Computed values

When Cu6Ge (R-3m) is calculated with r2SCAN, the formation energy is 0.0 eV/atom.
We ran r2SCAN on a VMn2B4(001) slab (Immm) and found that its surface formation energy is 2.4 J/m^2.
We ran r2SCAN on CaCo2P2 (I4/mmm) and found that its elongation of the equilibrium crystal shape is 1, its flatness of the Wulff polyhedron is 1.472, its fraction of the Wulff shape covered by the predominant {hkl} family is 37 %, its mean specific surface energy of the Wulff polyhedron is 1.25 J/m^2, its E_form (5 nm NP) is -0.717 eV/atom and its equilibrium crystal shape (ECS) sphericity Ψ is 0.93.
We ran r2SCAN on a trigonal SrGe2(01-11) slab and found that its surface formation energy is 0.6 J/m^2.
When RbCrF6 (R-3) is calculated with HSE06, the computed electronic band gap is 2.9 eV.
When the (210) surface of AuCdSb (F-43m) is calculated with r2SCAN, the surface formation energy is 0.6 J/m^2.
When Ca2Al2Te2S3 (P-3m1) is calculated with HSE06, the computed lowest direct bandgap is 3.46 eV and the computed Eg^SOC is 2.91 eV.
When Ca2TiWO6 (P21/c) is calculated with r2SCAN, the formation energy is -3.0 eV/atom.
We ran the study of a defect (r²SCAN+rVV10, against HSE06's band edges) on interstitial Li in Ga2BiP (I-42d) and found that its defect formation energy E_f (EF at midgap, most favorable chemical potentials) is 0.58 eV and its formation energy of the interstitial with the Fermi level at midgap, referenced to the pure element is -0.42 eV.
When CdZn3Se4 (P-43m) is calculated with r2SCAN, the ρ is 5.36 g/cm^3, the energy above the convex hull of competing phases is 14 meV atom⁻¹ and the crystal binding energy relative to isolated atoms is 2.76 eV/atom.
We ran r2SCAN on LiNiMnO4 (Imma) and found that its maximum local magnetic moment is 2.49 Bohr magnetons, its saturation magnetisation μ_0M_s is 0.18 T and its energy change from FM to the most stable non-FM ordering is -5.5 meV per magnetic atom.
We ran r2SCAN on Sr8Cr7TeO32 (P1) and found that its volume is 15 Å³/atom.
We ran r2SCAN on Zn2Si2As3P (C2) and found that its volume is 21 Å³/atom.
We ran r²SCAN+rVV10 on In24RuAs7Te24 (Cm) and found that its formation energy is -0.3 eV/atom.
We ran r²SCAN with spin-orbit coupling on Mg3HgTe4 (P-43m) and found that its valley splitting Δv of the valence band edge at the r²SCAN level is 0.000 meV.
When Cu2CrSe4 (P-42m) is calculated with r²SCAN+rVV10, the formation energy is -0.3 eV/atom.
When CoMo17N36 (R3m) is calculated with r2SCAN, the G-modulus is 200 GPa and the Young's modulus is 502 GPa.
When ZnIn3AsSe4 (P1) is calculated with r²SCAN+rVV10, the volume is 27 Å³/atom.
We ran r2SCAN on La3Mo2N6 (I4/mmm) and found that its magnetic moment is 0.0 μB per atom.
When AgCdGaTe3 (Cc) is calculated with r²SCAN+rVV10, the volume is 32 Å³/atom.
When HfCd (P4/nmm) is calculated with r2SCAN, the bulk modulus K is 88 GPa.
When Cs3Cu4Hg(SO4)8 (P1) is calculated with r²SCAN+U (remark: the magnetic order is undecided), the magnetic moment is 0.1 μB per atom.
We ran r2SCAN on Y8TcSi7O28 (P1) (remark: the magnetic order is undecided) and found that its maximum local magnetic moment is 0.48 Bohr magnetons, its saturation magnetisation μ_0M_s is 0.02 T and its energy change from FM to the most stable non-FM ordering is 0.0 meV per magnetic atom.
When CaIn3 (Pm-3m) is calculated with r²SCAN+rVV10, the computed electronic band gap is 0.0 eV.
When MoAl3 (Immm) is calculated with r2SCAN, the maximum local magnetic moment is 0.52 Bohr magnetons, the saturation magnetisation μ_0M_s is 0.00 T, the magnitude of the spin polarization at the Fermi level is 0.00 % and the energy change from FM to the most stable non-FM ordering is -13.4 meV per magnetic atom.
We ran r²SCAN+rVV10 on SrCdGa3 (I-4m2) and found that its ρ is 6.25 g/cm^3, its energy above the convex hull of competing phases is 12 meV atom⁻¹, its crystal binding energy relative to isolated atoms is 2.91 eV/atom and its D(EF) is 0.23 per eV per atom.
When AgMg2InSe4 (Pmn21) is calculated with an optimally tuned hybrid (PBE-based, with a spin-orbit correction), the computed Eg^dir − Eg (optimally tuned hybrid) is 0.00 eV.
We ran r²SCAN+rVV10 on a LaPt3As(211) slab (P4/nmm) (remark: perhaps lowered by a distortion) and found that its surface formation energy is 1.5 J/m^2.
We ran r2SCAN on SrCu9Ge4 (I4/mcm) and found that its bulk modulus K is 119 GPa.
When a Hf6PtBi2(11-20) slab (P-62m) is calculated with r2SCAN, the surface formation energy is 1.5 J/m^2.
When MgMo2O5 (Cmcm) is calculated with r²SCAN+U, the volume is 13 Å³/atom.
We ran the study of a defect in HSE06 (with r²SCAN's lattice and size correction) on Zn-site Co (CoZn) in Zn2SiO4-III and found that its donor ionisation energy EC − ED calculated with HSE06 is 3.58 eV and its ionisation energy of the defect's deepest level with respect to the nearer band edge (HSE06) is 1.12 eV.